First-principles data

At the r2SCAN+rVV10 level, Ti6W3Hg in R3m shows a ρ_calc of 10.59 g/cm^3, an energy above the convex hull of competing phases of 139 meV/atom, an atomisation energy per atom of 5.50 eV/atom and a density of states at the Fermi level of 0.77 per eV per atom.

At the r2SCAN level, Mg2MnCu3Bi3 in Imm2 shows a ρ_calc of 8.04 g/cm^3, an energy above the convex hull of competing phases of 66 meV/atom, an atomisation energy per atom of 2.87 eV/atom and a density of states at the Fermi level of 0.14 per eV per atom.